compound & system & functional & remark & result \\
\hline
an isolated pair of neutral Tc and Hf atoms & lowest electronic state found, head-on collision, by centre-of-mass energy & scalar-relativistic LDA & not checked against measurements & distance of closest approach (at 300 eV) 0.926 Å; distance of closest approach (at 1000 eV) 0.704 Å; distance of closest approach (at 3000 eV) 0.521 Å \\
an isolated pair of neutral Cl and Bi atoms & lowest electronic state found, head-on collision, by centre-of-mass energy & scalar-relativistic LDA & not checked against measurements; lacks spin-orbit coupling, which matters here & distance of closest approach (at 1 eV) 1.851 Å; distance of closest approach (at 3 eV) 1.784 Å; distance of closest approach (at 10 eV) 1.635 Å; distance of closest approach (at 30 eV) 1.424 Å; distance of closest approach (at 100 eV) 1.136 Å \\
isolated neutral Kr–Sb atom pair & lowest state found, impact parameter b = 0, vs. Ecm & scalar-relativistic CCSD(T) & not checked against measurements & distance of closest approach (at 1 eV) 2.799 Å; distance of closest approach (at 3 eV) 2.304 Å; distance of closest approach (at 10 eV) 1.872 Å; distance of closest approach (at 30 eV) 1.552 Å; distance of closest approach (at 100 eV) 1.215 Å; distance of closest approach (at 300 eV) 0.937 Å \\
an isolated pair of neutral Rb and In atoms & lowest electronic state found, head-on collision, by centre-of-mass energy & scalar-relativistic ωB97M-V & not checked against measurements & distance of closest approach (at 1 eV) 2.494 Å; distance of closest approach (at 3 eV) 2.212 Å; distance of closest approach (at 10 eV) 1.852 Å; distance of closest approach (at 30 eV) 1.526 Å; distance of closest approach (at 100 eV) 1.192 Å; distance of closest approach (at 300 eV) 0.929 Å \\
isolated neutral O–Si atom pair & lowest state found, impact parameter b = 0, vs. Ecm & scalar-relativistic Hartree-Fock & not checked against measurements & distance of closest approach (at 1 eV) 1.180 Å; distance of closest approach (at 3 eV) 1.147 Å; distance of closest approach (at 10 eV) 1.064 Å; distance of closest approach (at 30 eV) 0.937 Å; distance of closest approach (at 100 eV) 0.734 Å; distance of closest approach (at 300 eV) 0.500 Å \\
isolated neutral Cl–Cs atom pair & lowest state found, impact parameter b = 0, vs. Ecm & scalar-relativistic CCSD(T) & not checked against measurements & distance of closest approach (at 1 eV) 2.050 Å; distance of closest approach (at 3 eV) 1.960 Å; distance of closest approach (at 10 eV) 1.757 Å; distance of closest approach (at 30 eV) 1.479 Å; distance of closest approach (at 100 eV) 1.162 Å; distance of closest approach (at 300 eV) 0.863 Å \\
isolated neutral N–V atom pair & lowest state found, impact parameter b = 0, vs. Ecm & scalar-relativistic Hartree-Fock & not checked against measurements & distance of closest approach (at 3 eV) 1.305 Å; distance of closest approach (at 10 eV) 1.111 Å; distance of closest approach (at 30 eV) 0.926 Å; distance of closest approach (at 100 eV) 0.722 Å; distance of closest approach (at 300 eV) 0.544 Å; distance of closest approach (at 1000 eV) 0.3483 Å \\
an isolated pair of neutral N and Ag atoms & lowest electronic state found, head-on collision, by centre-of-mass energy & scalar-relativistic ωB97M-V & not checked against measurements & distance of closest approach (at 1 eV) 1.598 Å; distance of closest approach (at 3 eV) 1.485 Å; distance of closest approach (at 10 eV) 1.293 Å; distance of closest approach (at 30 eV) 1.078 Å; distance of closest approach (at 100 eV) 0.836 Å; distance of closest approach (at 300 eV) 0.637 Å \\
isolated neutral B–Sn atom pair & lowest state found, impact parameter b = 0, vs. Ecm & scalar-relativistic LDA & not checked against measurements & distance of closest approach (at 1 eV) 1.560 Å; distance of closest approach (at 3 eV) 1.482 Å; distance of closest approach (at 10 eV) 1.316 Å; distance of closest approach (at 30 eV) 1.091 Å; distance of closest approach (at 100 eV) 0.823 Å; distance of closest approach (at 300 eV) 0.610 Å \\
isolated neutral Mn–Nb atom pair & lowest state found, impact parameter b = 0, vs. Ecm & scalar-relativistic ωB97M-V & not checked against measurements & distance of closest approach (at 1000 eV) 0.590 Å; distance of closest approach (at 3000 eV) 0.4089 Å \\
an isolated pair of neutral H and Co atoms & lowest electronic state found, head-on collision, by centre-of-mass energy & scalar-relativistic CCSD(T) & not checked against measurements; less sure, as one determinant describes the pair poorly & distance of closest approach (at 1 eV) 1.044 Å \\
isolated neutral C–Pd atom pair & lowest state found, impact parameter b = 0, vs. Ecm & scalar-relativistic Hartree-Fock & not checked against measurements & distance of closest approach (at 1 eV) 1.492 Å; distance of closest approach (at 3 eV) 1.372 Å; distance of closest approach (at 10 eV) 1.194 Å; distance of closest approach (at 30 eV) 1.008 Å; distance of closest approach (at 100 eV) 0.800 Å; distance of closest approach (at 300 eV) 0.615 Å \\
isolated neutral Ti–Cd atom pair & lowest state found, impact parameter b = 0, vs. Ecm & scalar-relativistic LDA & not checked against measurements & distance of closest approach (at 1 eV) 2.069 Å; distance of closest approach (at 3 eV) 1.899 Å; distance of closest approach (at 10 eV) 1.638 Å; distance of closest approach (at 30 eV) 1.367 Å; distance of closest approach (at 100 eV) 1.071 Å; distance of closest approach (at 300 eV) 0.824 Å \\
isolated neutral Y–I atom pair & lowest state found, impact parameter b = 0, vs. Ecm & scalar-relativistic LDA & not checked against measurements & distance of closest approach (at 1000 eV) 0.702 Å; distance of closest approach (at 3000 eV) 0.4973 Å \\
an isolated pair of neutral Ne and Co atoms & lowest electronic state found, head-on collision, by centre-of-mass energy & scalar-relativistic PBE0 & not checked against measurements & distance of closest approach (at 1000 eV) 0.4058 Å; distance of closest approach (at 3000 eV) 0.2613 Å \\
an isolated pair of neutral Fe and Kr atoms & lowest electronic state found, head-on collision, by centre-of-mass energy & scalar-relativistic r²SCAN & not checked against measurements & distance of closest approach (at 1 eV) 2.145 Å; distance of closest approach (at 3 eV) 1.877 Å; distance of closest approach (at 10 eV) 1.576 Å; distance of closest approach (at 30 eV) 1.307 Å; distance of closest approach (at 100 eV) 1.027 Å; distance of closest approach (at 300 eV) 0.801 Å \\
isolated neutral H–N atom pair & lowest state found, impact parameter b = 0, vs. Ecm & scalar-relativistic MP2 & not checked against measurements & distance of closest approach (at 1000 eV) 0.0700 Å \\
isolated neutral V–Hf atom pair & lowest state found, impact parameter b = 0, vs. Ecm & scalar-relativistic CCSD(T) & not checked against measurements & distance of closest approach (at 300 eV) 0.832 Å; distance of closest approach (at 1000 eV) 0.618 Å; distance of closest approach (at 3000 eV) 0.445 Å \\
isolated neutral Al–Sr atom pair & lowest state found, impact parameter b = 0, vs. Ecm & scalar-relativistic CCSD(T) & not checked against measurements & distance of closest approach (at 1 eV) 2.432 Å; distance of closest approach (at 3 eV) 2.119 Å; distance of closest approach (at 10 eV) 1.710 Å; distance of closest approach (at 30 eV) 1.362 Å; distance of closest approach (at 100 eV) 1.025 Å; distance of closest approach (at 300 eV) 0.734 Å \\
isolated neutral Na–Hg atom pair & lowest state found, impact parameter b = 0, vs. Ecm & scalar-relativistic ωB97M-V & not checked against measurements & distance of closest approach (at 1000 eV) 0.548 Å; distance of closest approach (at 3000 eV) 0.3764 Å \\
isolated neutral Al–Xe atom pair & lowest state found, impact parameter b = 0, vs. Ecm & scalar-relativistic Hartree-Fock & not checked against measurements & distance of closest approach (at 1 eV) 2.663 Å; distance of closest approach (at 3 eV) 2.229 Å; distance of closest approach (at 10 eV) 1.815 Å; distance of closest approach (at 30 eV) 1.469 Å; distance of closest approach (at 100 eV) 1.090 Å; distance of closest approach (at 300 eV) 0.806 Å \\
an isolated pair of neutral Br and Sb atoms & lowest electronic state found, head-on collision, by centre-of-mass energy & scalar-relativistic LDA & not checked against measurements & distance of closest approach (at 1 eV) 1.902 Å; distance of closest approach (at 3 eV) 1.833 Å; distance of closest approach (at 10 eV) 1.677 Å; distance of closest approach (at 30 eV) 1.461 Å; distance of closest approach (at 100 eV) 1.173 Å; distance of closest approach (at 300 eV) 0.920 Å \\
an isolated pair of neutral Cd and Re atoms & lowest electronic state found, head-on collision, by centre-of-mass energy & scalar-relativistic r²SCAN & not checked against measurements; lacks spin-orbit coupling, which matters here & distance of closest approach (at 1 eV) 2.292 Å; distance of closest approach (at 3 eV) 2.079 Å; distance of closest approach (at 10 eV) 1.802 Å; distance of closest approach (at 30 eV) 1.528 Å; distance of closest approach (at 100 eV) 1.226 Å \\
isolated neutral Sc–La atom pair & lowest state found, impact parameter b = 0, vs. Ecm & scalar-relativistic LDA & not checked against measurements & distance of closest approach (at 1000 eV) 0.607 Å; distance of closest approach (at 3000 eV) 0.4275 Å \\